Simulation summary

ωB97M-V/SMD//B3LYP-D4 with no outer waters gives the aqueous conversion of [Bi(NO3)(H2O)7]²⁺ (square antiprismatic, singlet, ligand bound by 1 O) to [Bi(NO3)(H2O)5]²⁺ (pentagonal bipyramidal, singlet, ligand bound by 2 O) (balanced by liquid water; ligand, in any protonation state: nitrate) (remark: not checked against measurements) a standard Gibbs energy difference (products − reactants) at 25 °C of 7.9 kJ mol⁻¹.
LC-ωPBE-D3(BJ)/SMD//B3LYP-D4 with no outer waters gives the aqueous conversion of [Cu(C4H13N3)(H2O)2]²⁺ (square pyramidal, doublet, ligand bound by 3 amine N) to [Cu(C4H13N3)(H2O)3]²⁺ (octahedral, doublet, ligand bound by 3 amine N) (balanced by liquid water; ligand, in any protonation state: diethylenetriamine) (remark: not checked against measurements) a standard Gibbs energy difference (products − reactants) at 25 °C of 9.1 kJ mol⁻¹.
LC-ωPBE-D3(BJ)/SMD//B3LYP-D4 with no outer waters predicts that the aqueous conversion of [La(C2O4)(H2O)7]⁺ (capped square antiprismatic, singlet, ligand bound by 2 carboxyl O) to [La(C2O4)(H2O)6]⁺ (dodecahedral, singlet, ligand bound by 2 carboxyl O) (balanced by liquid water; ligand, in any protonation state: oxalate) (remark: not checked against measurements) has a standard Gibbs energy difference (products − reactants) at 25 °C of -5.8 kJ mol⁻¹.
r2SCAN-D4/SMD//B3LYP-D4 with no outer waters gives the aqueous conversion of [MoO2(C2O4)(H2O)2] (distorted octahedral, singlet, ligand bound by 2 carboxyl O) to [MoO2(C2HO4)(OH)(H2O)2] (octahedral, singlet, ligand bound by 1 carboxyl O, protonated at carboxyl O) (balanced by liquid water; ligand, in any protonation state: oxalate) (remark: not checked against measurements) a standard Gibbs energy difference (products − reactants) at 25 °C of 11.8 kJ mol⁻¹.
PBE0-D3(BJ)/SMD//B3LYP-D4 with no outer waters predicts that the aqueous conversion of [Mn(C3H4N2)(H2O)5]²⁺ (octahedral, sextet, ligand bound by 1 ring N, protonated at ring N) to [Mn(C3H4N2)(H2O)6]²⁺ (pentagonal bipyramidal, sextet, ligand bound by 1 ring N, protonated at ring N) (balanced by liquid water; ligand, in any protonation state: imidazole) (remark: not checked against measurements) has a standard Gibbs energy difference (products − reactants) at 25 °C of 18.7 kJ mol⁻¹.
ωB97M-V/SMD//B3LYP-D4 with no outer waters predicts that the aqueous conversion of [Zn(C6H4O2)(H2O)4] (octahedral, singlet, ligand bound by 2 phenolic O) to [Zn(C6H4O2)(H2O)3] (trigonal bipyramidal, singlet, ligand bound by 2 phenolic O) (balanced by liquid water; ligand, in any protonation state: catecholate) (remark: not checked against measurements) has a standard Gibbs energy difference (products − reactants) at 25 °C of -5.1 kJ mol⁻¹.
ωB97M-V/SMD//B3LYP-D4 with no outer waters predicts that the aqueous conversion of [FeF2(H2O)4]⁺ (octahedral, sextet) to [FeF2(H2O)5]⁺ (pentagonal bipyramidal, sextet) (any H2O consumed or released counted as liquid water) (remark: not checked against measurements) has a standard Gibbs energy difference (products − reactants) at 25 °C of 45.9 kJ mol⁻¹.
r2SCAN-D4/SMD//B3LYP-D4 with no outer waters gives the aqueous conversion of [Hf(C4H3O6)(OH)(H2O)3] (capped octahedral, singlet, ligand bound by 1 alcohol O and 2 carboxyl O, protonated at alcohol O) to [Hf(C4H4O6)(OH)2(H2O)2] (pentagonal bipyramidal, singlet, ligand bound by 1 alcohol OH and 2 carboxyl O, protonated at alcohol O and coordinated alcohol O) (balanced by liquid water; ligand, in any protonation state: L-tartrate) (remark: not checked against measurements) a standard Gibbs energy difference (products − reactants) at 25 °C of 5.2 kJ mol⁻¹.
r2SCAN-D4/SMD//B3LYP-D4 with no outer waters predicts that the aqueous conversion of [In(C3H11N2)(OH)(H2O)4]³⁺ (octahedral, singlet, ligand bound by 1 amine N, protonated at amine N) to [In(C3H11N2)(OH)(H2O)5]³⁺ (pentagonal bipyramidal, singlet, ligand bound by 1 amine N, protonated at amine N) (balanced by liquid water; ligand, in any protonation state: 1,3-diaminopropane) (remark: not checked against measurements) has a standard Gibbs energy difference (products − reactants) at 25 °C of 24.5 kJ mol⁻¹.
PBE0-D3(BJ)/SMD//B3LYP-D4 with no outer waters predicts that the aqueous conversion of [Zn(C2H3N3)2(H2O)4]²⁺ (octahedral, singlet, ligand bound by 2 ring N, protonated at ring N ×2) to [Zn(C2H3N3)2(H2O)3]²⁺ (trigonal bipyramidal, singlet, ligand bound by 2 ring N, protonated at ring N ×2) (balanced by liquid water; ligand, in any protonation state: 1,2,4-triazole) (remark: not checked against measurements) has a standard Gibbs energy difference (products − reactants) at 25 °C of -4.7 kJ mol⁻¹.
ωB97M-V/SMD//B3LYP-D4 with no outer waters gives the aqueous conversion of [Sc(C3H2O4)(H2O)4]⁺ (octahedral, singlet, ligand bound by 2 carboxyl O) to [Sc(C3H2O4)(H2O)6]⁺ (square antiprismatic, singlet, ligand bound by 2 carboxyl O) (balanced by liquid water; ligand, in any protonation state: malonate) (remark: not checked against measurements) a standard Gibbs energy difference (products − reactants) at 25 °C of 23.5 kJ mol⁻¹.
r2SCAN-D4/SMD//B3LYP-D4 with no outer waters predicts that the aqueous conversion of [MoO2(C6H4O2)(OH)(H2O)]⁻ (distorted octahedral, singlet, ligand bound by 2 phenolic O) to [MoO2(C6H4O2)(OH)]⁻ (square pyramidal, singlet, ligand bound by 2 phenolic O) (balanced by liquid water; ligand, in any protonation state: catecholate) (remark: not checked against measurements) has a standard Gibbs energy difference (products − reactants) at 25 °C of -6.3 kJ mol⁻¹.
r2SCAN-D4/SMD//B3LYP-D4 with no outer waters predicts that the aqueous conversion of [In(CN)(H2O)6]²⁺ (pentagonal bipyramidal, singlet, ligand bound by 1 C) to [In(CN)(H2O)5]²⁺ (octahedral, singlet, ligand bound by 1 C) (balanced by liquid water; ligand, in any protonation state: cyanide) (remark: not checked against measurements) has a standard Gibbs energy difference (products − reactants) at 25 °C of -14.4 kJ mol⁻¹.
LC-ωPBE-D3(BJ)/SMD//B3LYP-D4 with no outer waters gives the aqueous conversion of [Fe(C2H7O7P2)(OH)(H2O)4]⁺ (octahedral, sextet, ligand bound by 1 phosphoryl O, protonated at alcohol O and phosphoryl O ×3) to [Fe(C2H6O7P2)(H2O)4]⁺ (octahedral, sextet, ligand bound by 2 phosphoryl O, protonated at alcohol O and phosphoryl O ×2) (balanced by liquid water; ligand, in any protonation state: 1-hydroxyethane-1,1-diphosphonate) (remark: not checked against measurements) a standard Gibbs energy difference (products − reactants) at 25 °C of -18.3 kJ mol⁻¹.
PBE0-D3(BJ)/SMD//B3LYP-D4 with no outer waters predicts that the aqueous conversion of [Ce(OH)(H2O)7]²⁺ (dodecahedral, doublet) to [Ce(OH)(H2O)5]²⁺ (octahedral, doublet) (balanced by liquid water) (remark: not checked against measurements) has a standard Gibbs energy difference (products − reactants) at 25 °C of 0.7 kJ mol⁻¹.
PBE0-D3(BJ)/SMD//B3LYP-D4 with no outer waters gives the aqueous conversion of [Fe(C4H3O6)(H2O)3] (octahedral, sextet, ligand bound by 1 alcohol O and 2 carboxyl O, protonated at alcohol O) to [Fe(C4H3O6)(H2O)4] (octahedral, sextet, ligand bound by 1 alcohol O and 1 carboxyl O, protonated at alcohol O) (balanced by liquid water; ligand, in any protonation state: L-tartrate) (remark: not checked against measurements) a standard Gibbs energy difference (products − reactants) at 25 °C of 15.7 kJ mol⁻¹.